SevenNet-0 (machine-learned potential) run on Li2NbBiO6 (R3), -2.4% axial strain in the [1-100] direction finished: strain energy Es = 1.932 meV atom⁻¹, uniaxial stress σ (positive in tension) = -2.024 GPa
GFN1-xTB (tight binding) run on InGa2N3 (P3m1), +2% biaxial strain in the (0001) plane, other dimensions held finished: strain energy Es = 7.065 meV atom⁻¹, mean in-plane normal stress in the tension-positive convention = 3.794 GPa
PET-MAD-S 1.6 (machine-learned potential) run on Hf3Ge2 (P4/mbm), +1.2% axial strain in the [110] direction finished: strain energy Es = 1.045 meV atom⁻¹, uniaxial stress σ (positive in tension) = 1.535 GPa
MACE-MPA-0 (machine-learned potential) run on Ta3TiSi8 (C222), +1.2% axial strain in the [010] direction finished: strain energy Es = 2.336 meV atom⁻¹, uniaxial stress σ (positive in tension) = 4.278 GPa